Calculated properties

- Si(111) surface with every top-layer atom capped by a single H, one impact of a neutral 50 eV Ar atom, θ = 0°, impact point 0.1 Å from the uppermost Si atom, impact parameter 0.10 Å to an H at +1.5 Å and 0.10 Å to an Si at 0 Å relative to the top, T_s = 0 K, at the instant of maximum projectile force: PBEsol on r²SCAN geometries (remark: not checked against measurements; one trajectory, not a mean) relative potential energy (reference: substrate at rest, projectile far from the surface) 12.24 eV
- adsorbate-free Mo(110), one impact of a neutral 75 eV Ar atom, impacting along the normal, in-plane distances 0.87 Å from the uppermost Mo and 0.84 Å from an Mo 2.1 Å below the top, at 0 K, when the force on the projectile peaks: r²SCAN+rVV10 on r²SCAN geometries (remark: not checked against measurements; one trajectory, not a mean) relative potential energy (reference: substrate at rest, projectile far from the surface) 33.46 eV
- α-quartz SiO2(0001) with 9.7 geminal silanols per nm², F-substituted at 6.3 OH sites per nm², one impact of a neutral 50 eV Ar atom, normal incidence, impact line 0.42 Å from a top F atom and 1.70 Å from a H atom 0.1 Å below the top, slab at 0 K, at peak force on the projectile: r²SCAN+rVV10 on r²SCAN geometries (remark: not checked against measurements; one trajectory, not a mean) relative potential energy (reference: substrate at rest, projectile far from the surface) 17.57 eV
- chlorinated monoclinic HfO2(-111), with 2.3 terminal Cl and 6.9 bridging Cl per nm², one impact of a neutral 15 eV Ar atom, incident along the normal, aimed at a point 0.1 Å from the highest atom, which is Cl, on a line that passes 0.07 Å from Cl 2.1 Å above the top and 0.70 Å from Hf 0.2 Å below the top, slab at 0 K, at the moment of the greatest force on the projectile: r2SCAN (remark: not checked against measurements; one trajectory, not a mean) relative potential energy (reference: substrate at rest, projectile far from the surface) 7.93 eV
- free sheet of graphene, one impact of a neutral 25 eV Xe atom, incident along the normal, aimed at a point 0.1 Å from the highest C atom, on a line that passes 0.10 Å from C at the top and 1.36 Å from C at the top, slab at 0 K, at the moment of the greatest force on the projectile: r2SCAN (remark: not checked against measurements; one trajectory, not a mean) relative potential energy (reference: substrate at rest, projectile far from the surface) 9.02 eV
- WS2 (monolayer), one impact of a neutral 15 eV Ar atom, normal incidence, impact line 0.49 Å from a top S atom and 1.42 Å from a W atom 1.6 Å below the top, slab at 0 K, at peak force on the projectile: r2SCAN (remark: not checked against measurements; one trajectory, not a mean) relative potential energy (reference: substrate at rest, projectile far from the surface) 7.35 eV
- p(2×2)-reconstructed clean Ge(100) with buckled dimers, one impact of a neutral 25 eV Ar atom, 0° incidence, aimed 0.1 Å from the midpoint of the widest opening between the uppermost atoms, line of flight 1.88 Å from a Ge atom lying 1.6 Å beneath the top and 0.26 Å from another Ge atom lying 3.0 Å beneath the top, T_slab = 0 K, at the force maximum on the projectile: PBEsol on r²SCAN geometries (remark: not checked against measurements; one trajectory, not a mean) relative potential energy (reference: substrate at rest, projectile far from the surface) 16.02 eV
- rearranged form of amorphous Al2O3 with F, one impact of a neutral 50 eV Ar atom, incident along the normal, aimed at a point 0.1 Å from the highest Al atom, on a line that passes 0.84 Å from F 1.3 Å above the top and 0.10 Å from Al at the top, slab at 0 K, at the moment of the greatest force on the projectile: r2SCAN (remark: not checked against measurements; one trajectory, not a mean; a learned potential made the glass) relative potential energy (reference: substrate at rest, projectile far from the surface) 11.63 eV
- initially bare W(110) after adding 14.2 O per nm², one impact of a neutral 15 eV Ar atom, incident along the normal, on a line that passes 1.43 Å from O 1.2 Å above the top and 1.75 Å from O 1.2 Å above the top, slab at 0 K, at the moment of the greatest force on the projectile: r2SCAN (remark: not checked against measurements; one trajectory, not a mean) relative potential energy (reference: substrate at rest, projectile far from the surface) 11.65 eV
- rearranged form of bare β-Si3N4(0001), one impact of a neutral 50 eV Ar atom, incident along the normal, aimed at a point 0.1 Å from the middle of the widest gap between the top atoms, on a line that passes 0.24 Å from N 1.7 Å below the top and 1.54 Å from Si 1.9 Å below the top, slab at 0 K, at the moment of the greatest force on the projectile: RPBE on r²SCAN geometries (remark: not checked against measurements; one trajectory, not a mean) relative potential energy (reference: substrate at rest, projectile far from the surface) 12.75 eV